We ran rSCAN on Co3Ru3MoTa (space group No. 99) and found that its D(E) averaged from about 0.2 eV below to about 0.2 eV above E_F is 0.782 states/eV per atom. We ran optB88-vdW on Mo3S5Se (space group No. 8) and found that its D(E) averaged from about 0.2 eV below to about 0.2 eV above E_F is 0.471 states/eV per atom. When CdZnGe2Bi4 (space group No. 82) is calculated with rSCAN, the D(E) averaged from about 0.2 eV below to about 0.2 eV above E_F is 0.087 states/eV per atom. We ran GGA-PBEsol on Al2PtIr (space group No. 123) and found that its D(E) averaged from about 0.2 eV below to about 0.2 eV above E_F is 0.207 states/eV per atom, its avg. Fermi velocity v_F is 10.18 10⁵ m/s, its G_Hill is 104.5 GPa, its Hill Young's modulus E_H is 271.6 GPa, its elastic modulus C11 is 344.9 GPa and its elastic modulus C12 is 171.5 GPa. When NiZrP (space group No. 187) is calculated with DFT-LDA, the D(E) averaged from about 0.2 eV below to about 0.2 eV above E_F is 0.596 states/eV per atom and the avg. Fermi velocity v_F is 3.981 10⁵ m/s. When dhcp Pd (space group No. 194) (+0.8% strain applied along the [11-20] axis) is calculated with vdW-DF-cx, the D(E) averaged from about 0.2 eV below to about 0.2 eV above E_F is 2.167 states/eV per atom, the avg. Fermi velocity v_F is 2.361 10⁵ m/s, the E_strained − E_unstrained is 0.377 meV per atom and the uniaxial stress (+ tensile, − compressive) is 0.967 GPa. We ran r2SCAN+SOC on InPtRhTi (space group No. 119) and found that its D(E) averaged from about 0.2 eV below to about 0.2 eV above E_F is 0.361 states/eV per atom and its avg. Fermi velocity v_F is 2.437 10⁵ m/s. When Al4NP2Bi (space group No. 115) (cell parameters taken from Al4NP2Sb) is calculated with GGA-PBEsol, the D(E) averaged from about 0.2 eV below to about 0.2 eV above E_F is 0.137 states/eV per atom. We ran MS0 on TiZr2HfN2 (space group No. 38) and found that its D(E) averaged from about 0.2 eV below to about 0.2 eV above E_F is 0.471 states/eV per atom. When half-Heusler MgAuSn (space group F-43m) is calculated with HISS, the D(E) averaged from about 0.2 eV below to about 0.2 eV above E_F is 0.293 states/eV per atom and the avg. Fermi velocity v_F is 11.94 10⁵ m/s. We ran HSE06 hybrid DFT on MnOsAl (space group P4/nmm) and found that its D(E) averaged from about 0.2 eV below to about 0.2 eV above E_F is 0.469 states/eV per atom. We ran AM05 on Ag4Au (space group No. 71) and found that its D(E) averaged from about 0.2 eV below to about 0.2 eV above E_F is 0.235 states/eV per atom. We ran SG4 on InLaSb2Te6 (space group No. 44) (remark: doubtful) and found that its D(E) averaged from about 0.2 eV below to about 0.2 eV above E_F is 0.371 states/eV per atom. When Ga4N3Sb (space group Pm) is calculated with r2SCAN meta-GGA, the D(E) averaged from about 0.2 eV below to about 0.2 eV above E_F is 0.172 states/eV per atom. When Mg2Si (space group No. 189) is calculated with DFT-LDA, the D(E) averaged from about 0.2 eV below to about 0.2 eV above E_F is 0.248 states/eV per atom. When Y2ScZrP4 (space group P2/m) is calculated with rev-vdW-DF2, the D(E) averaged from about 0.2 eV below to about 0.2 eV above E_F is 0.230 states/eV per atom. When IrTiGe (space group No. 187) (-1.5% strain applied along the [0001] axis) is calculated with r2SCAN meta-GGA, the D(E) averaged from about 0.2 eV below to about 0.2 eV above E_F is 0.609 states/eV per atom, the avg. Fermi velocity v_F is 4.638 10⁵ m/s, the E_strained − E_unstrained is 3.436 meV per atom and the uniaxial stress (+ tensile, − compressive) is -5.309 GPa. We ran HSE06 hybrid DFT on AlAg5 (space group No. 123) (at a pressure of 6 GPa) and found that its D(E) averaged from about 0.2 eV below to about 0.2 eV above E_F is 0.238 states/eV per atom. We ran r2SCAN meta-GGA on ZnCu3Sc2Mg2 (space group No. 115) and found that its D(E) averaged from about 0.2 eV below to about 0.2 eV above E_F is 0.584 states/eV per atom. We ran AM05 on CaAuZn2Ge (space group I4mm) and found that its D(E) averaged from about 0.2 eV below to about 0.2 eV above E_F is 0.331 states/eV per atom. We ran BLYP on ScRhNiGa (space group F-43m) and found that its D(E) averaged from about 0.2 eV below to about 0.2 eV above E_F is 0.802 states/eV per atom and its avg. Fermi velocity v_F is 3.762 10⁵ m/s. When Rh3Ca2As (space group No. 166) is calculated with DFT-LDA, the D(E) averaged from about 0.2 eV below to about 0.2 eV above E_F is 0.539 states/eV per atom. We ran EV93 on Ni2Pt7 (space group No. 162) (+1.6% equibiaxial strain in (11-20)) and found that its D(E) averaged from about 0.2 eV below to about 0.2 eV above E_F is 1.428 states/eV per atom, its spin polarization around the Fermi energy is -47.73 % and its largest local magnetic moment (spin contribution) is 1.009 μB. When Zr4Pt3HfN2 (space group No. 69) is calculated with HSE06 hybrid DFT, the D(E) averaged from about 0.2 eV below to about 0.2 eV above E_F is 0.669 states/eV per atom. We ran mBEEF on MoRe2TaP4 (space group No. 156) and found that its D(E) averaged from about 0.2 eV below to about 0.2 eV above E_F is 0.520 states/eV per atom. When Ti6Si2P (space group No. 189) (cell parameters taken from Ti6Ga2P) is calculated with r2SCAN meta-GGA, the D(E) averaged from about 0.2 eV below to about 0.2 eV above E_F is 0.453 states/eV per atom. When Nb3B2 (space group No. 127) is calculated with HISS, the D(E) averaged from about 0.2 eV below to about 0.2 eV above E_F is 0.204 states/eV per atom. When LaAuAs (space group P63/mmc) (on the lattice of LaPdAs) is calculated with DFT-LDA, the D(E) averaged from about 0.2 eV below to about 0.2 eV above E_F is 0.903 states/eV per atom. We ran WC on TaTiC2 (space group Pmmn) and found that its D(E) averaged from about 0.2 eV below to about 0.2 eV above E_F is 0.289 states/eV per atom. We ran rSCAN on PbCdRhIr (space group No. 216) and found that its D(E) averaged from about 0.2 eV below to about 0.2 eV above E_F is 0.662 states/eV per atom and its avg. Fermi velocity v_F is 3.690 10⁵ m/s. When Zn2Pt3W (space group No. 123) is calculated with HSEsol, the D(E) averaged from about 0.2 eV below to about 0.2 eV above E_F is 0.335 states/eV per atom, the G_Hill is 103.4 GPa, the Hill Young's modulus E_H is 269.8 GPa, the elastic modulus C11 is 451.0 GPa, the elastic modulus C12 is 69.74 GPa and the elastic modulus C13 is 180.1 GPa. We ran r2SCAN meta-GGA on Nb4B2SnGe (space group No. 187) and found that its D(E) averaged from about 0.2 eV below to about 0.2 eV above E_F is 0.485 states/eV per atom.